First-principles data

Calculations on SiBrCl* → SiBr* + Cl* on Si-terminated ZrSi2(021) (c < a < b) with rev-vdW-DF2 (remark: the saddle is mainly another motion than the bond's breaking) yield a Cl–Si distance in the transition state, breaking bond of 2.31 Å, a TS imaginary mode frequency with a frozen slab (absolute value) of 15 cm⁻¹, a q_ads(TS), net Bader charge of -0.46 e and a ZPE correction to the forward barrier of -0.01 eV.